## InGaZnO4 [P2/m], Hg on Ga's site, with its cations ordered, net spin 1 μB at charge 0 and 0 μB at charge -1
HSE results
remark: such barriers missed their lab check, and real ones can be far lower
classical electron capture barrier at charge 0 from the configuration coordinate diagram: 0.28 eV
Marcus barrier height for electron trapping at the defect with charge 0: 0.32 eV
Marcus barrier height for hole trapping at the defect with charge -1: 0.05 eV

## α-Al2O3 [R-3c], Cu on Al's site, charge -2, Cu relaxed off the site, no free-carrier scattering, averaged over directions
PBEsol (partly with r2SCAN force constants) + T-matrix and Boltzmann transport results
remark: the same calculation in r2SCAN missed its lab check on dopants that give free carriers; the defect's scattering is probably a little low; may not be converged in the phonon mesh
defect density threshold for 10% suppression of κ_ph at T = 300 K: 2.2e+19 cm^-3
defect density threshold for 50% suppression of κ_ph at T = 300 K: 3.5e+20 cm^-3

## Si₄O₅N₂ glass, reaction Si-N + HF → Si-F + H-N of one molecule with one Si-N bond, a single 1.62 Å bond, picked for its low TS energy, between the attacked Si (bound to 3 N, 1 O) and the leaving N (bound to 2 Si, bond angle 142°)
r2SCAN on r2SCAN+rVV10 geometries results
remark: barely checked against measurements; a learned potential made the glass; probably about 0.2 eV too low, to judge by coupled cluster on molecules; the highest of 3 saddles; the attacked bond doesn't fully break; a higher saddle may lie on the way
transition state energy E_TS (referenced to the free gas and pristine glass): -0.10 eV
E_a (from the molecule's lowest state next to the bond): 0.33 eV

## a-InGaZnO (In:Ga:Zn = 2:1:1), O atom (bonded to 1 In and 3 Zn at 2.01 to 2.13 Å), defect-free, melt-quenched sample 1
r²SCAN results
remark: such values missed their lab check; a learned potential made the glass
¹⁷O QCC (C_Q): -3.31 MHz
quadrupolar asymmetry parameter η_Q: 0.83

## amorphous Si3N4 with 4.3 NH2 and 4.3 NH per nm², (2,4-dimethylpentadienyl)(ethylcyclopentadienyl)ruthenium adsorbed on a full inhibitor layer of acetylacetone (enol) (bound by Hacac + NH2* → C5H7O2* + NH3; 3.4 per nm²), less one molecule per cell,, 1.16 nm² cell
transition-state theory on optB88-vdW//r2SCAN+rVV10 results
remark: not checked against measurements; crowded by its periodic images; one patch of a glass that a learned potential made; the slab has a lower form; with estimated vibrations
Arrhenius E_des for intact molecular desorption at 250 °C: 1.06 eV
base-10 logarithm of the rate constant for desorption of the intact molecule in s⁻¹ at 150 °C: 6.2
base-10 logarithm of the rate constant for desorption of the intact molecule in s⁻¹ at 250 °C: 8.7
base-10 logarithm of the rate constant for desorption of the intact molecule in s⁻¹ at 350 °C: 10.3

## initially clean monoclinic ZrO₂(-111) with 6.8 O per nm² each replaced by 2 Cl, reaction O(surface) + Cl2(g) → 2 Cl(surface) + 1/2 O2(g), lateral cell area of 1.33 nm²
HSE06//r2SCAN+rVV10 results
remark: not checked against measurements; a rebuilt layer, which a real surface needn't reach
average reaction energy from zero to this coverage: 0.00 eV

## gas-phase dissociative ionization e⁻ + Mo(MeCp)(CO)(NO) → Mo(MeCp)(NO) + CO⁺ + 2 e⁻
r2SCAN-D4//ωB97X-D3(BJ) results
remark: not checked against measurements; the double hybrid and the other functionals disagree; a ground state's spin is unsure
thermochemical onset at 0 K: 16.20 eV

## CH₄ on am-SiO₂ with a surface Si-CH₃ concentration of 4.1×10¹⁴ cm⁻², non-dissociative adsorption, θ = 0.69 nm⁻²
ωB97M-V//r2SCAN+rVV10 results
remark: not checked against measurements; one small patch, and a learned potential made the glass
E_slab+ads − E_slab − E_ads,free: -0.22 eV

## zinc-blende SiGe [F-43m], Ni on Si's site, an ordered alloy, net spin 1 μB at charge +1 and 2 μB at charge 0
HISS results
remark: the same atoms are lower as another defect; the spin is unsure; a real capture probably passes through an excited state; such barriers missed their lab check, and real ones can be far lower
classical barrier for hole capture at charge state 0 (configuration-coordinate diagram): 0.00 eV
Marcus barrier height for hole trapping at the defect with charge 0: 0.00 eV

## abstraction reaction RhCl₃ + SiCl₃ → RhCl₂ + SiCl₄ in the gas phase
ωB97M-V//ωB97X-D3(BJ) results
remark: this method missed its lab check on activation energies; a ground state's spin is unsure
ΔH‡(298 K) relative to separated reactants on the doublet surface: -36.0 kJ mol⁻¹

## elementary step CH₂CC* + * → CHCC* + H* on Mo(110)
r2SCAN+rVV10//rev-vdW-DF2 results
remark: not checked against measurements
energy of reaction with all species adsorbed separately: -0.52 eV

## CHCN(ads) → CH(ads) + CN(ads) on RuAl(100) with Al termination
rev-vdW-DF2 results
remark: not checked against measurements
energy of reaction with all species adsorbed separately: 1.07 eV

## CH3F adsorbed on Si-terminated C49-TiSi2(021) (axes a < c < b)
r2SCAN+rVV10//rev-vdW-DF2 results
remark: the same calculation in rev-vdW-DF2 missed its lab check on binding energies
harmonic Gibbs free energy of adsorption at 10 Pa and 200 °C: 0.76 eV
harmonic Gibbs free energy of adsorption at 10 Pa and 300 °C: 0.94 eV
harmonic Gibbs free energy of adsorption at 10 Pa and 400 °C: 1.13 eV

## Co(CH₂CHCH₂)(CO)₂(ads) → Co(CH₂CHCH₂)(CO)(ads) + CO(ads) on Co(0001)
rev-vdW-DF2 results
remark: this method puts whole depositions too far uphill
energy of reaction with all species adsorbed separately: 0.00 eV

## interstitial F in non-crystalline In₂O₃, fluoride bridging three In atoms when the charge is -1, In–F bonds 2.29 Å, 2.31 Å and 2.35 Å long, E_F at the conduction band bottom, F chemical potential taken from ½F₂
HSE06 (relaxed in HSE06) results
remark: a learned potential made the glass; not checked against measurements; one site in one model
E^f (q = -1): -2.88 eV

## β-Ga₂O₃ (C2/m) with substitutional Y_Ga at a concentration of 1.6×10²¹ cm⁻³ (4.17% of Ga sites), periodically repeated neutral dopants, site with 6 O neighbors and point symmetry m, r2SCAN lattice constants of the pristine host, no SOC
r²SCAN results
remark: the same calculation in HSE06 missed its lab check
calculated shift in bandgap energy from the undoped to the doped crystal (host-like band edges): 0.167 eV

## surface-hydroxylated m-HfO₂(-111) (2.3 OH_t and 2.3 OH_br per nm²), C atom (in C7H12HfNO; bonded to H, 2 C and Hf; one of 5 alike) of the adsorbed product of the step O-Hf(C5H5)(NMe2)2* + H2O → O-Hf(C5H5)(NMe2)(OH)* + HNMe2 (earlier: HfCp(NMe2)3 binds at O-H and loses NMe2 as HNMe2), surface concentration Γ = 0.76 nm⁻²
r2SCAN on r2SCAN+rVV10 geometries results
remark: the product may have lower forms
ground-state QTAIM charge of C: -0.16 e
Bader charge on core-ionised C, counting the hole's positive charge: -1.28 e
number of electrons gained by the adsorbate on core-hole formation from Bader analysis, which overestimates the charge transfer: 0.19
initial-state C 1s CLS range over like atoms (max − min): 0.09 eV

## CuCl⁻ + Br dissociation channel of electron attachment to an isolated CuClBr molecule
B2GP-PLYP-D3(BJ)//ωB97X-D3(BJ) results
remark: not checked against measurements; the double hybrid and the other functionals disagree
thermochemical onset at 0 K: 0.03 eV

## isolated neutral Mo–Hg atom pair, lowest electronic state identified
scalar-relativistic r2SCAN results
highest occupied one-electron energy level at an internuclear separation of 0.4 Å: -3.56 eV
highest occupied one-electron energy level at an internuclear separation of 0.45 Å: -3.36 eV
highest occupied one-electron energy level at an internuclear separation of 0.5 Å: -3.62 eV
highest occupied one-electron energy level at an internuclear separation of 0.6 Å: -3.73 eV
highest occupied one-electron energy level at an internuclear separation of 0.7 Å: -4.10 eV
highest occupied one-electron energy level at an internuclear separation of 0.8 Å: -3.87 eV

## bare NiSi (010) substrate (Pnma axes, b < a, c), surface Si atom (bonded to H, 4 Ni and Si; 0.2 Å above the adsorbate-free surface's top heavy atom) beside reacted HCl (split into Cl (on Si) and H (on Si)), surface concentration Γ = 0.89 nm⁻²
RPBE ΔSCF on r2SCAN+rVV10 geometries results
remark: its lab check passed, but had no case like this; the thin slab distorts; the surface is metastable, as it has a lower form; other products may be lower
Si 2p3/2 BE (vs. E_F, one-point calibration to experiment): 99.23 eV
Si 2p3/2 BE shift from the substrate signal: -0.45 eV

## formation of C5H5* and SiCl₃* from cyclo[CH(SiCl₃)CHCHCHCH]* on silicon-terminated TiSi(210) (axis convention b < c < a)
RPBE//rev-vdW-DF2 results
remark: not checked against measurements
energy of reaction with all species adsorbed separately: -1.37 eV

## defective α-AlF₃(01-12) surface with one AlF₃ added as an ad-unit, reaction Al* + 3 F* + HCl(g) → AlF2Cl(g) + HF(g) at the added Al atom (originally bonded to 5 F), lateral cell area of 1.92 nm²
rev-vdW-DF2//r2SCAN+rVV10 results
remark: r2SCAN+rVV10 missed its lab check on which materials etch
total reaction energy per atom removed: 3.09 eV

## Ir growth on Ir(211) by thermal ALD with alternating Ir(C2H4)2Cp and O₂ pulses, doses: 10 Pa for 2 s then 100 Pa for 10 s, with 5 s purges
a mean-field microkinetic model on rev-vdW-DF2 (worse than guessing on published processes) results
remark: this model missed its lab check; every site acts as a step edge in the model; the precursor already loosens a ligand as it lands; the model has no sink for the precursor's carbon, so any that stays limits growth; no growth of Ir, with solid IrO2 favoured; that may be false, as this functional puts deposition too far uphill
net growth per cycle (GPC) of Ir at 200 °C: 0.00 atoms/nm²

## amorphous In-Ga-Zn oxide (In:Ga:Zn = 1:3:6), O vacancy (charge +1; the missing O was bonded to 1 In and 2 Zn; nearest metals In at 2.0 Å, Zn at 2.5 Å, Zn at 2.9 Å, Zn at 2.9 Å and Zn at 3.0 Å)
HSE results
remark: not checked against measurements; a learned potential made the glass; it may ionize in a larger cell
energy with respect to the mean of the two adjacent charge states (positive means this state is never stable): 0.05 eV

## F/Rh(211) adlayer system with atomic F, simulation cell of 1.07 nm² in the surface plane
rev-vdW-DF2 results
ΔE_f per adsorbate at 0.9 nm^-2 vs. F₂(g), mean: -3.13 eV
ΔE_f per adsorbate at 3.7 nm^-2 vs. F₂(g), mean: -2.99 eV
ΔE_f per adsorbate at 5.6 nm^-2 vs. F₂(g), mean: -2.83 eV
ΔE_f per adsorbate at 7.5 nm^-2 vs. F₂(g), mean: -2.73 eV
ΔE_f per adsorbate at 9.4 nm^-2 vs. F₂(g), mean: -2.63 eV
ΔE_f per adsorbate at 13.1 nm^-2 vs. F₂(g), mean: -2.43 eV

## Be-substituted rocksalt MgO (6 Be_Mg per 16-f.u. cell), one special quasirandom structure, stress-free geometry, space group P1, pseudocubic a ≤ b ≤ c, mechanically clamped single domain at 0 K
r2SCAN+rVV10 with PBEsol's Born charges and ε∞ results
remark: not checked against measurements; the rock-salt cell is probably only metastable; the rock-salt cell is far from its ideal form; r2SCAN+rVV10 misses the rise in permittivity seen in real (Be,Mg)O films
effective k value along b over ±1 MV/cm: 11.0
induced polarization ΔP_b at 1 MV/cm (E ∥ b, polarity with the weaker response): 0.88 μC cm⁻²
b-axis energy storage density (ESD) at 1 MV/cm in the stiffer sense: 0.44 J/cm³
b-axis polarization induced by a 1 MV/cm field of the softer polarity: 0.89 μC cm⁻²
b-axis energy storage density (ESD) at 1 MV/cm in the softer sense: 0.44 J/cm³

## pristine TiN(100) compared to amorphous Si₃N₄ bearing NH₂ (4.3 nm⁻²) and NH (4.3 nm⁻²), initial uptake of (1-ethyl-1,4-cyclohexadiene)(ethylbenzene)ruthenium after the inhibitor acetic acid (100 Pa; a layer with a one-molecule gap in each cell wherever it stays), gas-phase precursor at a pressure of 10 Pa
transition-state theory on optB88-vdW//r2SCAN+rVV10 (no better than guessing on published processes) results
remark: r2SCAN+rVV10 missed its lab check on sticking probabilities; first steps on ideal surfaces, not a film's selectivity; one patch of a glass that a learned potential made; the slab has a lower form; this approach missed its lab check on selectivity; uptake on Si3N4 is rough; uptake on TiN(100) is rough
log₁₀ of the uptake selectivity ratio, TiN(100) over Si₃N₄, at 150 °C: -7.5
log₁₀ of the uptake selectivity ratio, TiN(100) over Si₃N₄, at 250 °C: -7.4
log₁₀ of the uptake selectivity ratio, TiN(100) over Si₃N₄, at 350 °C: -7.2

## the reaction Ru(tmm)(CO)2* → Ru(CO)2* + tmm* on Ru(0001) precovered with 9.8 O per nm², 1.02 nm² cell, tmm: trimethylenemethane
optB88-vdW//rev-vdW-DF2 results
remark: the same calculation in rev-vdW-DF2 missed its lab check on clean surfaces' barriers; the layer rearranges into a higher form than its reference, and a lower one may exist; the barrier may be too low, as DFT didn't follow the whole path; DFT didn't follow the whole path
forward barrier E_a,fwd, referenced to the adsorbed reactant: 3.42 eV
reverse activation barrier from the separately adsorbed products: 4.00 eV
difference in gas-referenced transition-state energy between the covered and clean surfaces (covered − clean): 4.19 eV

## Ru₂Si [Pnma]
rev-vdW-DF2 results
volume per atom: 13.1 Å³ per atom

## wurtzite-structure Al₀.₆₇Sc₀.₃₃N with 8.33% of its cation sites occupied by Y, (0001) film, equibiaxial strain -1%, one SQS realization, cell contents Al₂₈Sc₁₆Y₄N₄₈
r²SCAN results
remark: not checked against measurements
c-axis longitudinal acoustic velocity with piezoelectric stiffening: 8.47 km/s

## TiN(111) covered by 2/3 ML O + 1/3 ML OH, both on the N sites that continue the bulk lattice, C atom (bonded to 2 H, C and Al; one of 3 alike) of intact adsorbed AlEt3, surface concentration Γ = 1.08 nm⁻²
PBEsol ΔSCF on r2SCAN+rVV10 geometries results
remark: its lab check passed, but had no case like this; an idealized termination; the hole is probably overscreened in this small cell
C 1s BE (vs. E_F, one-point calibration to experiment): 283.73 eV

## rock-salt MgO, vacancy–vacancy complex (Vac_O–Vac_Mg), charge +1, spin 1/2, about C4v symmetry, nucleus: O with 6 Mg at 2.08 to 2.14 Å, 2.95 Å from the atom with the most spin, mean of 4 alike
HSE results
¹⁷O HFC principal value A_ii (lowest in magnitude): 2.73 MHz
¹⁷O HFC principal value A_ii (second largest in magnitude): 2.76 MHz
principal component of A(¹⁷O) with the largest absolute value: -12.2 MHz
core contribution to the ¹⁷O Fermi contact term: 3.99 MHz